First-principles data

- MnTc₃Zr₂ (R3̄m): r2SCAN meta-GGA calculated density 8.72 g/cm3, formation energy ΔEcp relative to the most competing phases 7 meV/atom, cohesion energy 5.92 eV/atom, DOS at EF 0.66 per eV per atom
- Pb₂OsZr₆ (P6̄2m): r2SCAN meta-GGA calculated density 9.41 g/cm3, formation energy ΔEcp relative to the most competing phases 3 meV/atom, cohesion energy 5.68 eV/atom, DOS at EF 1.09 per eV per atom
- LuBF₆ (Pbca): r2SCAN meta-GGA calculated density 4.66 g/cm3, formation energy ΔEcp relative to the most competing phases -7 meV/atom, cohesion energy 5.70 eV/atom
- NO₂BrF₆ (P2/m): r2SCAN+D4 calculated density 3.06 g/cm3, formation energy ΔEcp relative to the most competing phases 4 meV/atom
- RhSeI (P6₃mc): DFT (PBE) calculated density 6.18 g/cm3, formation energy ΔEcp relative to the most competing phases 60 meV/atom, cohesion energy 3.52 eV/atom
- Cs3Sb2I9 (R3m): r2SCAN+rVV10 calculated density 4.75 g/cm3, formation energy ΔEcp relative to the most competing phases 7 meV/atom, cohesion energy 2.53 eV/atom
- TeO2 (Fdd2): r2SCAN meta-GGA calculated density 5.53 g/cm3, formation energy ΔEcp relative to the most competing phases 14 meV/atom, cohesion energy 3.69 eV/atom [experimental value: TeO2 (P41212): cohesive energy = 3.57 eV per atom (heats of formation); TeO2 (paratellurite, P41212): density = 6 g/cm³ (293 K)]
- Cs₃H₃S₂ (C2/m): r2SCAN+rVV10 calculated density 3.65 g/cm3, formation energy ΔEcp relative to the most competing phases 67 meV/atom, cohesion energy 2.72 eV/atom
- AuCsF₃ (I4/mmm): r2SCAN+rVV10 calculated density 6.54 g/cm3, formation energy ΔEcp relative to the most competing phases 50 meV/atom, cohesion energy 3.38 eV/atom
- Sc₃AsO₆ (I2₁3): r2SCAN+D4 calculated density 4.17 g/cm3, formation energy ΔEcp relative to the most competing phases 106 meV/atom
- rock-salt GdN: r2SCAN meta-GGA calculated density 9.24 g/cm3, formation energy ΔEcp relative to the most competing phases -497 meV/atom, cohesion energy 6.18 eV/atom, DOS at EF 0.03 per eV per atom [experimental value: density = 9.1 g/cm³ (cubic, theoretical density)]
- GaTeI (Pmn2₁): r2SCAN+rVV10 calculated density 5.15 g/cm3, formation energy ΔEcp relative to the most competing phases -38 meV/atom, cohesion energy 2.82 eV/atom [experimental value: GaTeI (phase not stated): density = 4.75 g/cm³]
- Sr3BiN (Pm-3m): r2SCAN+rVV10 calculated density 5.74 g/cm3, formation energy ΔEcp relative to the most competing phases -176 meV/atom, cohesion energy 3.75 eV/atom
- BC (F4̄3m): r2SCAN meta-GGA calculated density 2.80 g/cm3, formation energy ΔEcp relative to the most competing phases 565 meV/atom, cohesion energy 6.42 eV/atom, DOS at EF 0.35 per eV per atom
- InMg₃ (P6₃/mmc): r2SCAN meta-GGA calculated density 3.51 g/cm3, formation energy ΔEcp relative to the most competing phases -6 meV/atom, cohesion energy 1.99 eV/atom, DOS at EF 0.43 per eV per atom
- Ba₂NI (P6₃/mmc): r2SCAN+rVV10 calculated density 5.64 g/cm3, formation energy ΔEcp relative to the most competing phases -30 meV/atom, cohesion energy 3.99 eV/atom